Computed values

Within HSE06+D3(BJ), rhombohedral In4 S1 Se3 [No. 160] (external pressure of 0.5 GPa) is found to have a calculated energy gap of 1.26 eV.
Within hybrid DFT (HSE06), orthorhombic Nb-W-Mo compound NbWMo4 [No. 65] is found to have a calculated energy gap of 0.00 eV.
tetragonal Ca-Mg-Y compound Ca2MgY [No. 99] was studied in hybrid DFT (HSE06), where its calculated energy gap equals 0.00 eV.
Sn4Si5Ge [Imm2] was studied in hybrid DFT (HSE06), where its calculated energy gap equals 0.32 eV.
Within hybrid DFT (HSE06), orthorhombic Ir-Pt-Ag compound IrPt2Ag [No. 47] (using the IrPt2Cu cell parameters) is found to have a calculated energy gap of 0.00 eV.
rhombohedral Mg5 Se3 Te3 Zn1 [No. 146] was studied in hybrid DFT (HSE06), where its calculated energy gap equals 2.61 eV.
Within optB88-vdW, SnSi3 [Imm2] is found to have a calculated energy gap of 0.36 eV.
Within hybrid DFT (HSE06), trigonal barium ruthenium iron oxide BaRuFeO6 [No. 149] (remark: doubtful) is found to have a calculated energy gap of 1.35 eV.
monoclinic Al1 Ca3 Ga2 Nb1 O14 Si2 [No. 5] was studied in hybrid DFT (HSE06), where its calculated energy gap equals 5.42 eV.
tetragonal sodium cadmium tin selenide Na2CdSnSe4 [No. 82] (using the Na2CdSnS4 cell parameters) was studied in hybrid DFT (HSE06), where its calculated energy gap equals 2.56 eV.
Within GW (G₀W₀@PBE), CaGeSeO6 [P312] is found to have a calculated energy gap of 5.35 eV.
Within hybrid DFT (HSE06), InGa4AlNP5 [Cm] is found to have a calculated energy gap of 0.93 eV.